- Ru [P6₃/mmc, hexagonal], Clᵢ, p(Cl₂) = 1 bar, compound formation neglected: PBEsol on rescaled r²SCAN geometries (remark: not checked against measurements; the small cell strains the interstitial, raising its energy) log10 of the solubility in Cl atoms per host atom (100 °C) -95.2, log10 of the solubility in Cl atoms per host atom (400 °C) -55.1, log10 of the solubility in Cl atoms per host atom (800 °C) -36.4
- Ni₃Al [Pm3̄m, cubic], Clᵢ, p(Cl₂) = 1 bar, compound formation neglected: RPBE on rescaled r²SCAN geometries (remark: not checked against measurements; run without spin, though r2SCAN would give the crystal moments; the small cell strains the interstitial, raising its energy) log10 of the solubility in Cl atoms per host atom (100 °C) -61.0, log10 of the solubility in Cl atoms per host atom (400 °C) -35.9, log10 of the solubility in Cl atoms per host atom (800 °C) -24.1
- TiN [Fm-3m], interstitial Cl, Cl takes a site of N and pushes that atom out, under 1 bar of Cl2, if no compound forms: r2SCAN (remark: not checked against measurements; the small cell strains the interstitial, raising its energy) log10 of the solubility in Cl atoms per host atom (100 °C) -118.7, log10 of the solubility in Cl atoms per host atom (400 °C) -67.6, log10 of the solubility in Cl atoms per host atom (800 °C) -43.8
- W [Im-3m], Cl trapped at a vacancy, vacancies in equilibrium, under 1 bar each of HCl and H2, if no compound forms: r²SCAN+rVV10 on rescaled r²SCAN geometries (remark: not checked against measurements) log10 of the solubility in Cl atoms per host atom (100 °C) -76.0, log10 of the solubility in Cl atoms per host atom (400 °C) -43.9, log10 of the solubility in Cl atoms per host atom (800 °C) -28.9
- Ta [Im3̄m, cubic], Clᵢ, p(Cl₂) = 1 bar, compound formation neglected: r2SCAN (remark: not checked against measurements) log10 of the solubility in Cl atoms per host atom (100 °C) -24.7, log10 of the solubility in Cl atoms per host atom (400 °C) -15.7, log10 of the solubility in Cl atoms per host atom (800 °C) -11.5
- Ru₂Al₃ [I4/mmm, tetragonal], Clᵢ, p(Cl₂) = 1 bar, compound formation neglected: r2SCAN (remark: not checked against measurements) log10 of the solubility in Cl atoms per host atom (100 °C) -62.9, log10 of the solubility in Cl atoms per host atom (400 °C) -37.3, log10 of the solubility in Cl atoms per host atom (800 °C) -25.3
- Cu [Fm3̄m, cubic], Cl bound to a monovacancy, exposed to Cl₂ gas at 1 bar, equilibrium vacancy population, compound formation suppressed: r²SCAN+rVV10 on rescaled r²SCAN geometries (remark: not checked against measurements) log10 of the solubility in Cl atoms per host atom (100 °C) -25.0, log10 of the solubility in Cl atoms per host atom (400 °C) -15.3, log10 of the solubility in Cl atoms per host atom (800 °C) -10.8
- TiAl₃ [I4/mmm, tetragonal], Clᵢ, p(HCl) = p(H₂) = 1 bar, assuming no compound formation: PBEsol on rescaled r²SCAN geometries (remark: not checked against measurements) log10 of the solubility in Cl atoms per host atom (100 °C) -61.6, log10 of the solubility in Cl atoms per host atom (400 °C) -36.5, log10 of the solubility in Cl atoms per host atom (800 °C) -24.8
- RuSi [Pm-3m], interstitial Cl, under 1 bar each of HCl and H2, if no compound forms: PBEsol on rescaled r²SCAN geometries (remark: not checked against measurements; the small cell strains the interstitial, raising its energy) log10 of the solubility in Cl atoms per host atom (100 °C) -132.0, log10 of the solubility in Cl atoms per host atom (400 °C) -75.4, log10 of the solubility in Cl atoms per host atom (800 °C) -49.1
- Rh [Fm3̄m, cubic], Cl bound to a monovacancy, exposed to HCl and H₂ at 1 bar each, equilibrium vacancy population, compound formation suppressed: r²SCAN+rVV10 on rescaled r²SCAN geometries (remark: not checked against measurements) log10 of the solubility in Cl atoms per host atom (100 °C) -52.1, log10 of the solubility in Cl atoms per host atom (400 °C) -30.4, log10 of the solubility in Cl atoms per host atom (800 °C) -20.2